With PET-OMAD-S (machine-learned potential), we obtain for CSi7 in Cm, No. 8 a volume per atom of 17 Å3/atom.